Computed values

| Formula | Space group | Case | Theory | Remark | Result |
|---|---|---|---|---|---|
| diindium tritelluride | R-3c | (0001) surface plane, film thickness 10.0 Å | TASK | - | ionization potential 5.8 eV |
| Sc2FeAl4Ge2 | I4/mmm | - | TM | - | volume 17 Å³ per atom |
| Au4AgCu2Sn5 | P3m1 | Ga_Au (site 2 of 4), site fraction 1/12 | r2SCAN+SOC | doubtful: it includes the strain energy of another functional's geometry | substitution energy 0.5 eV |
| InGa6Sb7 | Cm | - | rMS-RPBEl | - | computed gap between filled and empty levels 0.000 eV |
| Nb6MoRu | I4/mmm | Ir_Ru, site fraction 1/4 | optB88-vdW | - | density of states within about 0.4 eV of the Fermi level 0.734 states/eV per atom |
| Ti3TaNb2Ru6 | P-3m1 | (10-10) surface plane, film thickness 11.4 Å | HISS | - | density of states within about 0.2 eV of the Fermi level 0.466 states/eV per atom |
| Mo3B2 | P4/mbm | Ge substituting for Mo (6-fold site), 16.7% Ge | hybrid DFT (HSE06) | - | density of states within about 0.4 eV of the Fermi level 0.363 states/eV per atom |
| barium vanadium sulfide | - | (110) film, thickness of about 11 Å, with substitution of the outermost S by Te | DFT (r2SCAN) | - | net moment 0.2 μB per atom |
| CaAg2SiSe4 | I222 | (100) surface plane, film thickness 14.1 Å | r2SCAN+D3(BJ) | doubtful: the cells may differ in a second way, such as a distortion that only some of them made, so their differences needn't come from the stated change | surface energy 0.4 J/m² |
| PdTe | - | (11-20) film, about 10 Å thick, with Fe for the outermost Pd | TM | doubtful | spin polarisation near the Fermi level -10.36 % |
| Na3InP2O8 | C2/m | Se substituting for O (site 3 of 3), 1 in 24 | DFT (r2SCAN) | - | substitution energy 4.2 eV |
| Zr2CoGe | P21/m | - | TM | - | density of states within about 0.2 eV of the Fermi level 0.984 states/eV per atom |
| PtAg | R-3m | (10-11) surface plane, film thickness 9.6 Å | DFT (PBEsol) | - | density of states within about 0.2 eV of the Fermi level 0.760 states/eV per atom |
| Ti2SnO6 | P-31m | (10-11) surface plane, film thickness 12.4 Å | DFT (r2SCAN) | - | electron affinity 4.9 eV |
| BaSrCa2Zn2N4 | Amm2 | - | DFT (r2SCAN) | - | mean electron mass 0.39 electron masses |
| BaZrPd2Sb2 | P-3m1 | - | hybrid DFT (HSE06) | - | density of states within about 0.2 eV of the Fermi level 0.317 states/eV per atom |
| Sr2AgZn | Amm2 | (010) surface plane, film thickness 4.5 Å | DFT (PBEsol) | - | density of states within about 0.2 eV of the Fermi level 0.713 states/eV per atom |
| Bi3Se4 | R-3m | Ge substituting for Bi (site 2 of 2), 1 in 12 | r2SCAN+D3(BJ) | doubtful | density of states within about 0.4 eV of the Fermi level 0.324 states/eV per atom |
| scheelite-type YVO4 | I41/a | Au substituting for V, 1 in 4 | DFT (r2SCAN) | - | net spin moment of the cell 1.998 μB; largest spin moment on one atom 0.471 μB |
| CuGeF6 | P-1 | - | DFT (r2SCAN) | - | largest spin moment on one atom 0.819 μB |
| Y3Ru3Zn8 | C2/m | V_Y (q = 0) (12-fold site), 28 atoms/cell | optB88-vdW | - | density of states within about 0.4 eV of the Fermi level 0.642 states/eV per atom |
| YSc2In2N5 | R3m | - | DFT (r2SCAN) | - | energy of formation -1.2 eV per atom |
| tin sesquiselenide | Pnma | (001) surface plane, film thickness 21.4 Å | MS1 | doubtful: it includes the strain energy of another functional's geometry | surface energy 0.0 J/m² |
| GdPd2Ge2 | Fmmm | - | DFT (r2SCAN) | - | net moment 1.4 μB per atom |